Calculated properties

DD-PBE0 on HSE06 geometries predicts that Mg on Si's site in β-Si3N4 (P63/m) (charge 0, spin 1, about Cs symmetry, nucleus: Mg with 4 N at 1.91 to 2.02 Å, part of the defect, 1.98 Å from the atom with the most spin) (remark: the sign means little, as η is near 1) has a magnesium-25 quadrupole coupling constant eQV_zz/h of -11.1 MHz.

PBEsol on HSE06 geometries predicts that interstitial H in MgO (Fm-3m) (charge 0, spin 1/2, about Td symmetry, nucleus: Mg with 6 O at 2.06 to 2.11 Å, 3.51 Å from the atom with the most spin, mean of 12 alike) (remark: this charge is never the stable one) has a magnesium-25 quadrupole coupling constant eQV_zz/h of -2.14 MHz and a N↑ − N↓ in the atom's Voronoi cell of 0.003 electrons.

HSE06 predicts that the Mg–Zn complex (Mg_{Zn}–Zn_{Ga}) in GaInO4Zn (P2/m) (Ga and Zn ordered in rows, charge 0, spin 1/2, about C1 symmetry, nucleus: Mg with 5 O at 1.96 to 2.10 Å, part of the defect, 2.04 Å from the atom with the most spin) has a magnesium-25 quadrupole coupling constant eQV_zz/h of 8.91 MHz, an asymmetry parameter of the electric-field-gradient (EFG) tensor of 0.37, a N↑ − N↓ in the atom's Voronoi cell of -0.006 electrons, a N_s↑ − N_s↓ in the atom's PAW sphere of -0.001 electrons, a p contribution to the site's PAW-sphere spin magnetisation of -0.002 electrons and a d-projected spin magnetization within the atom's PAW sphere of -0.001 electrons.

PBEsol on HSE06 geometries gives a substitutional Mg impurity at the Ti site (Mg_{Ti}) in antiferrodistortive O3SrTi (charge -1, spin 1/2, about C1 symmetry, nucleus: Mg with 6 O at 2.02 to 2.10 Å, part of the defect, 2.1 Å from the atom with the most spin) (remark: this charge is never the stable one; some of the distortion may be the host's own) a magnesium-25 quadrupole coupling constant eQV_zz/h of 2.20 MHz and a N↑ − N↓ in the atom's Voronoi cell of 0.002 electrons.

DD-PBE0 on HSE06 geometries predicts that a substitutional Mg atom (Mg_{C}) in cubic diamond (C) (charge -1, spin 1/2, about C3v symmetry, nucleus: Mg with 12 C at 1.83 to 2.57 Å, part of the defect, 1.88 Å from the atom with the most spin) has a magnesium-25 quadrupole coupling constant eQV_zz/h of 30.1 MHz and a N↑ − N↓ in the atom's Voronoi cell of 0.062 electrons.

DD-PBE0 on HSE06 geometries gives the Mg–H complex (Mg_{Al}–H_{i}) in corundum (Al2O3) (charge +2, spin 1, about C1 symmetry, nucleus: Mg with 6 O at 1.89 to 2.18 Å, part of the defect, 3.32 Å from the atom with the most spin) a magnesium-25 quadrupole coupling constant eQV_zz/h of 12.0 MHz and a N↑ − N↓ in the atom's Voronoi cell of -0.001 electrons.

r2SCAN on HSE06 geometries gives the Mg–N complex (Mg_{Si}–N_{O}) in low quartz (O2Si) (charge +2, spin 1/2, about C1 symmetry, nucleus: Mg with 4 O at 1.82 to 2.14 Å, part of the defect, 2.88 Å from the atom with the most spin) (remark: the sign means little, as η is near 1) a magnesium-25 quadrupole coupling constant eQV_zz/h of 17.2 MHz.

r2SCAN on HSE06 geometries predicts that the Mg–vacancy complex (Mg_{In}–V_{In}) in cubic In2O3 (charge -1, spin 1/2, on the In site with 6 O at a mean 2.18 Å and the In site with 6 O at a mean 2.19 Å, about C1 symmetry, nucleus: Mg with 5 O at 2.05 to 2.15 Å, part of the defect, 2.52 Å from the atom with the most spin) has a magnesium-25 quadrupole coupling constant eQV_zz/h of 7.61 MHz and a N↑ − N↓ in the atom's Voronoi cell of 0.000 electrons.